DFT results

(0001) GaN capped with Al2O3, Al atom (bonded to 1 H at 1.61 Å and 3 O at 1.71 to 1.80 Å; bonded to the added H; 4.3 Å into the amorphous Al2O3 from the interface at the Ga face (0001) of GaN) at interstitial H (charge -1; 3.3 Å into the amorphous Al2O3 from the interface at the Ga face (0001) of GaN) in a stack by r²SCAN ΔSCF on HSE06 geometries (remark: atoms' shifts narrowly missed their lab check; one small model of the interface; the glass has partly ordered; includes a wider rearrangement of the stack; the frozen core made Al's shifts 12% off in test molecules) → Al 2p chemical shift relative to the same atom in the absence of the defect -0.56 eV
CoCl2(10-14) + 1 CoCl2 unit, reaction Co(THF)* + 2 Cl* → CoCl2(THF)(g) at the added Co atom (originally bonded to 4 Cl), A = 1.49 nm² per surface cell by HSE06-D3(BJ)//r²SCAN+rVV10 (remark: not checked against measurements) → desorption energy of the volatile etch product 1.69 eV
bare Ru(0001), band of the skeletal bend at W bonded to five F and three Ru (mixed with the Ru-F stretch of F bonded to Ru and W; the higher in wavenumber of 2 such; one mode per cell) at the reacting site after the step WF6 → WF5* + F*, 1.0 nm² cell by GGA-PBEsol (remark: such values missed their lab check in r2SCAN+rVV10; the product may have lower forms) → ω_harm 347 1/cm
rutile GeO2 (P42/mnm) with a 6.25% Ce fraction on the Ge sublattice (2.2×10²¹ cm⁻³), periodic array of neutral dopants, undoped r2SCAN lattice, site symmetry mmm, no SOC by LAK on r²SCAN geometries (remark: the same calculation in HSE06 missed its lab check; another form is close in energy, and other methods may prefer it; other states lie between the host-like edges) → theoretical E_g(doped) − E_g(undoped), taken between host-like band edges 0.367 eV
Al8SbAs7 [F-43m], interstitial Mg, an ordered alloy by DD-RSH-CAM (remark: the guest may have taken a host atom's site) → closest magnesium–arsenic distance, charge state 0 2.47 Å
F on O's site in amorphous In-Ga-Zn oxide (In:Ga:Zn = 1:1:2), at an O site originally bonded to Ga at 1.80 Å, Ga at 1.88 Å, Zn at 1.96 Å by HSE (remark: a learned potential made the glass; not checked against measurements; one site in one model) → Fermi level, counted upwards from the conduction band minimum, at which the ion takes two electrons and parts into a neutral O vacancy and a distant ion (charge +1) 0.26 eV
amorphous InGaZnO4 surface with 6.9 OH groups per square nanometer, reaction O-H* + Sn(iPr)(NMe2)3 → O-Sn(iPr)(NMe2)2* + HNMe2 (first ligand exchange), lateral cell size 1.16 nm² by HSE06-D3(BJ)//r²SCAN+rVV10 (remark: one patch of a glass that a learned potential made) → theoretical HOMO–LUMO gap of the thin slab before reaction (including surface states) 3.00 eV, energy of the slab's highest occupied state with respect to vacuum prior to reaction -6.69 eV, lowest unoccupied energy level of the starting slab with respect to vacuum -3.68 eV, theoretical gap between the highest occupied and lowest unoccupied levels of the thin slab at the transition state (surface states included) 2.34 eV, theoretical thin-slab E_g including surface states after reaction and desorption of any gaseous byproduct 2.96 eV, vacuum-aligned highest occupied eigenvalue of the slab in the final state without any gas-phase product -5.77 eV
amorphous In-Zn-O with In:Zn = 1:5, O atom (of a hydroxyl; neighbours Zn at 1.97 Å (which has 5 O), Zn at 2.03 Å (5 O), Zn at 2.10 Å (5 O); H at 0.969 Å; 0.97 Å from the defect) at interstitial H (charge +1; as a hydroxyl; nearest metals Zn at 2.4 Å, Zn at 2.5 Å, Zn at 2.6 Å, Zn at 2.6 Å and Zn at 2.7 Å), broadening of 1 eV, energy axis shifted so the ZnO peak matches experiment by r²SCAN with a full core hole (remark: such values missed their lab check; a learned potential made the glass; includes a lasting rearrangement of the glass) → oxygen K-edge XAS onset (0.25 Mb cross-section threshold) 533.43 eV, centroid energy of the O K-edge absorption spectrum between 528 and 548 eV 539.63 eV, photon energy of the 1st of 2 absorption maxima at the oxygen K edge 536.4 eV, position of the 2nd of 2 oxygen K-edge absorption peaks 538.6 eV
gas-phase dissociative ionization e⁻ + CoCp(CO)(NMe3) → CoCp(CO) + NMe3⁺ + 2 e⁻ by B2GP-PLYP-D3(BJ)//ωB97X-D3(BJ) (remark: not checked against measurements; a ground state's spin is unsure; spin-contaminated) → minimum energy thermochemically required for the reaction at 0 K 7.69 eV
an O vacancy with added N near the interface of Al2O3 on Si(001), 0.2 Å into the amorphous Al2O3 from interface 1, the upper (001) face of Si against Al2O3 by HSE (remark: one site in one model; not checked against measurements) → E_b(N) at constant q = 0 (vs. free N atom, E_b > 0 means bound) 5.87 eV, binding energy E_b with respect to a free N atom (E_F at the Si VBM, E_b > 0 if bound) 5.87 eV, N detachment energy to a free atom (electron chemical potential at Si midgap, positive if bound) 6.28 eV, nitrogen binding energy referenced to the free atom for a Fermi level at the silicon conduction band edge (positive when bound) 6.84 eV
reactant complex (RC) of the protolysis Nb(OH)3F2(g) + H2O(g) → Nb(OH)4F(g) + HF(g), singlet state by ωB97M-V//ωB97X-D3(BJ) (remark: not checked against measurements) → enthalpy relative to the separated reactants at 298 K -52.1 kJ/mol
amorphous In-Ga-Zn oxide (In:Ga:Zn = 4:1:1), O atom (bonded to 2 In and 1 Ga at 1.99 to 2.09 Å), defect-free, quenched sample 5 by LAK on r²SCAN geometries (remark: such values missed their lab check; a learned potential made the glass) → ¹⁷O quadrupole coupling constant (C_Q) 5.75 MHz
Ti_6/m-HfO2(-111) (clean surface), most stable structure located, not reacted with the substrate by HSE06+D3(BJ)//r²SCAN+rVV10 (remark: the same calculation in r2SCAN+rVV10 missed its lab check; rests on an intact structure that is metastable against reacting with the surface) → −E_form per atom of the adsorbed cluster, relative to isolated adatoms (positive = stable) 0.94 eV, binding energy per atom relative to free atoms (positive = bound) 3.58 eV
bare Pt(111), ordered monolayer of the phosphonic acid C6H7O3P (R-PO(OH)2 → RPO3* + H2, R = phenyl) by rev-vdW-DF2 (remark: this kind of calculation missed its lab check) → molecular areal density of lowest energy per molecule (candidates 3.75, 4.28 and 5) 5.00 molecules/nm²
one adsorbed Si atom on an Ir(100) substrate by r²SCAN+rVV10 → energy change on swapping places with a surface atom 1.078 eV
reaction of HF with SiF(OH)2(GeH3) in water to give SiF2(OH)2 and GeH4, un-ionized molecules at 1 M in pure water, without explicit solvation by ωB97M-V/SMD//B3LYP-D4 (remark: checked against only a few measurements; the continuum hydrates HF too weakly) → reaction free energy at 25 °C -138.5 kJ/mol, reaction electronic energy -130.8 kJ/mol
beta-Ga2O3 [C2/m], complex of a Zn-for-Ga substitution and a Ca-for-Ga substitution, charge -1, spin 1/2, on the Ga site with 4 O at a mean 1.84 Å and the Ga site with 6 O at a mean 2.00 Å, about C1 symmetry, nucleus: Zn with 4 O at 1.88 to 1.97 Å, part of the defect, 1.97 Å from the atom with the most spin by HSE (remark: the isotropic part lacks core polarization) → isotropic hyperfine coupling constant of ⁶⁷Zn -13.8 MHz, axial hyperfine parameter b(⁶⁷Zn) (where A∥ = a + 2b) -1.69 MHz
AlN, complex of a N self-interstitial and a N self-interstitial, charge -1, spin 1/2, about C1 symmetry, nucleus: N with 4 Al at 1.84 to 2.00 Å, 2.32 Å from the atom with the most spin by HSE → nitrogen-14 hyperfine interaction tensor eigenvalue closest to zero 21.1 MHz, ¹⁴N HFC principal value A_ii (second largest in magnitude) 21.3 MHz, largest-magnitude principal value of the ¹⁴N hyperfine tensor 36.9 MHz, core-polarization contribution to the ¹⁴N isotropic hyperfine coupling constant -4.85 MHz
diffusion of the pair of substitutional Ni and a vacancy on Ti sites along the (131) twin boundary in C54 TiSi2, cell setting with a < b < c by GGA-PBEsol (remark: not checked against measurements; a path might leave an antisite behind; a lower path may exist) → migration energy barrier in the [10-1] direction 3.53 eV, migration barrier in the plane, perpendicular to [10-1] 4.49 eV, migration barrier along the easiest direction, referenced to bulk -0.53 eV, migration barrier in the easiest direction minus the bulk's, plus the segregation energy -1.91 eV
otherwise unpassivated InN(10-10) surface, reaction GaCl2* + H* → GaCl* + HCl(g) (elimination from an adsorbed fragment; the group's Cl leaves with the other site's H) at two bonded surface atoms (In-H and N-GaCl2), lateral cell area of 1.61 nm² by RPBE//r²SCAN+rVV10 (remark: not checked against measurements; the products lie above the transition state; the saddle covers only part of the step; the surface rearranged as it relaxed) → activation energy barrier (E_a) 0.36 eV, overall activation energy, largest rise from any state to a later one, with desorption included 1.27 eV
amorphous In-Ga-O with In:Ga = 1:2, O atom (bonded to 1 In and 2 Ga; to 2 In and 1 Ga without the defect; 1.89 Å from the defect) at an O vacancy holding one H (charge +1; as H on metal; the missing O was bonded to 3 Ga; nearest metals Ga at 1.9 Å, Ga at 1.9 Å, Ga at 2.6 Å, In at 3.2 Å and Ga at 3.3 Å) by LAK on r²SCAN geometries (remark: such values missed their lab check; a learned potential made the glass) → ¹⁷O quadrupole coupling constant (C_Q) 5.28 MHz
missing Si atom near the SiO2/4H-SiC(1-100) interface, 4H-SiC side of interface 2, 0.2 Å deep, C_3O_1 site by HSE (remark: one site in one model) → total spin magnetic moment (q = -4) 0.00 μ_B, R_min(C-C) across the vacancy (charge -4) 3.28 Å
β-Si3N4(0001) surface with 6.0 NH2/nm² and 6.0 NH/nm², reaction N-H* + MnCp2 → N-Mn(C5H5)* + CpH (first ligand exchange), lateral cell area of 1.50 nm² by RPBE//r²SCAN+rVV10 (remark: not checked against measurements) → reaction energy from separated reactants to separated products 0.51 eV, reaction energy at the most stable site found, from separated reactants to separated products 0.40 eV, reaction energy to the adsorbed product state, referenced to the separated reactants, before desorption 1.30 eV, desorption energy of the gaseous product -0.79 eV
reconstructed hydroxylated hexagonal La2O3(0001) (OH-terminated) with 7.5 OH/nm² replaced by Br, A = 1.20 nm² per surface cell by r²SCAN+rVV10 (remark: a rebuilt layer, which a real surface needn't reach) → ΔE_vac vs. the unmodified surface (referenced to the potential deep in the slab) 2.05 eV